DFT results

At the DFT (r2SCAN) level, an H atom (neighbours Zn at 1.70 Å (which has 3 O), Ga at 1.72 Å (4 O); nearest O at 2.50 and 2.55 Å) at interstitial H (charge -1; as H on metal; nearest metals Zn at 1.7 Å, Ga at 1.7 Å, Ga at 2.7 Å, Zn at 2.8 Å and Zn at 3.1 Å) in amorphous oxide of Ga and Zn in the atomic ratio 1:2 (remark: such values missed their lab check, which had only other elements; a learned potential made the glass; usually not the lowest form at this charge) shows a quadrupole coupling C_Q of ²H of 0.065 MHz and a field-gradient asymmetry η of 0.24.
According to r²SCAN+rVV10, the reaction Si-O + H2 → Si-H + H-O of one molecule with one Si-O bond in vitreous Zn2SiO4 (initial state, molecule next to a typical 1.61 Å bond, attacked Si [4 O], leaving O [1 Si, 2 Zn, 118° and 148° to the bond]) (remark: a learned potential made the glass) has a Bader charge of the attacked Si of 3.22 e, a Bader charge of the leaving O of -1.50 e, a Bader charge of the molecule's attacking H of -0.05 e and a Bader charge of the transferred H of 0.05 e.
At the r²SCAN-D4//ωB97X-D3(BJ) (ωB97X-V for some structures) level, the reactant complex of the gas-phase protolysis Ni(acac)2 + HCOOH → Ni(HCOO)(acac) + Hacac (triplet; Hacac: acetylacetone (enol), acac: acetylacetonate) (remark: not checked against measurements; a ground state's spin is unsure) shows an enthalpy at 298 K relative to the separated reactants of -84.6 kJ/mol.
At the PBEsol + harmonic transition-state theory on rescaled r²SCAN geometries and vibrations level, B diffusing interstitially in trigonal Ni2Al3 in P-3m1 (B replacing Ni at rest, the Ni atom expelled, fastest in-plane direction of (001), 1 bar B2H6 + 1 bar H2, ideal dilute solution, no compound phase) (remark: not checked against measurements; the lowest interstitial has a host atom off its site, which may take a high barrier to reach; in the undisturbed crystal it would dissolve less, bind to vacancies more strongly and perhaps move faster; reaching this path from the most stable site may cost more; beyond the dilute limit, so only a formal value) shows a log10 of the permeability in atoms/(m s) (800 °C) of 17.6.
At the HSE06+D3(BJ)//r²SCAN+rVV10 level, a 2-atom Pd nanocluster on the CH3-capped Si(111) surface, one CH3 per top Si atom (lowest total energy among the structures sampled, no cluster-surface reaction) (remark: the same calculation in r2SCAN+rVV10 missed its lab check; may include a change of the surface itself; an atom lies within the surface; the lowest form lies wholly beneath the top layer; a much lower form may have been missed; rests on an intact structure that is metastable against reacting with the surface; a lower structure may have been missed; the heaped form may be barely stable, or a saddle; the flat form isn't level) shows a binding energy per atom against isolated adatoms (positive if bound) of 0.10 eV and an energy to detach one atom as an isolated adatom of 0.19 eV.
At the r²SCAN+rVV10 level, monoclinic Hf0.5Zr0.5O2 (P21/c) alloyed with Ca and Ta at 3.12% and 6.25% of the metal sites, respectively (σ = 0, single SQS configuration, Zr15Hf14Ta2CaO64) shows a mean Born effective charge of Ta of 6.23 e, a mean Born effective charge of Hf of 5.20 e, a mean Born effective charge of Zr of 5.27 e, a mean Born effective charge of Ca of 2.54 e and a mean Born effective charge of O of -2.61 e.
According to DFT (r2SCAN), V_Ga near the interface of Al2O3 with the (110) face of In0.5Ga0.5As (1.0 Å into the In0.5Ga0.5As from interface 1, the upper (110) face of In0.5Ga0.5As against Al2O3, at a site bonded to 3 As + 1 O, Fermi level at the VBM of In0.5Ga0.5As, against α-Ga) (remark: one site in one model; the defect moves or rebonds away from this site; includes a wider rearrangement of the stack; not converged with the cell's size; not checked against measurements) has a formation energy (charge +2) of 2.49 eV and a formation energy (charge +1) of 1.91 eV.
According to harmonic transition-state theory on rev-vdW-DF2, the surface step Hf(CH3)2* + H* → Hf(CH3)* + CH4* on the Hf/N-terminated (100) face of HfN (remark: this method missed its lab check on barriers; only an estimate, as no saddle converged) has a log10 of the forward rate constant in s⁻¹ (200 °C, per site at unit coverages) of -0.3, a log10 of the forward rate constant in s⁻¹ (300 °C, per site at unit coverages) of 2.4, a log10 of the forward rate constant in s⁻¹ (400 °C, per site at unit coverages) of 4.2 and a log10 of the backward rate constant in s⁻¹ (300 °C, per site at unit coverages) of 11.9.